First-principles data

At the r2SCAN level, LaPd2Al [P63/mmc] shows a ħω_p of 4.78 eV, a root-mean-square Fermi velocity of 5.95 ×10⁵ m/s, a λ × ρ0 of 13.5 ×10⁻¹⁶ Ω m², a smallest intraband plasma frequency of 3.59 eV, a Drude plasma energy (maximum over directions) of 5.28 eV and a resistivity–mean free path product along the best axis of 11.7 ×10⁻¹⁶ Ω m².
At the r2SCAN level, Al3NiMg3Si2 [P-62m] shows a ħω_p of 4.38 eV, a root-mean-square Fermi velocity of 8.21 ×10⁵ m/s, a λ × ρ0 of 22.2 ×10⁻¹⁶ Ω m², a smallest intraband plasma frequency of 3.67 eV, a Drude plasma energy (maximum over directions) of 5.54 eV and a resistivity–mean free path product along the best axis of 15.3 ×10⁻¹⁶ Ω m².